When HfZrN2 (#123) (ε_[100] = -1%, uniaxial) is calculated with SevenNet-0 (machine-learned potential), the energy relative to the unstrained structure is 0.874 meV/atom and the σ_uniaxial (tensile > 0) is -2.313 GPa.

When SnSiO4 (P21) (-1.5% biaxial strain in the (010) plane, other dimensions held) is calculated with rigid-ion Morse (force field) (remark: doubtful: it relaxed to a cell whose proportions differ from the given one's by over 8%), the energy relative to the unstrained structure is 1.080 meV/atom and the average of the two in-plane principal stresses (tension taken as positive) is -0.864 GPa.

When thortveitite-type magnesium diarsenate (+3% biaxial strain parallel to (010), zero out-of-plane strain) is calculated with PET-OMat-S (machine-learned potential), the energy relative to the unstrained structure is 15.65 meV/atom and the average of the two in-plane principal stresses (tension taken as positive) is 6.335 GPa.

We ran GFN1-xTB (tight binding) on SnSi5 (P3m1) (+1.2% shear strain between [0001] and [11-20]) and found that its energy relative to the unstrained structure is 0.321 meV/atom and its τ is 0.367 GPa.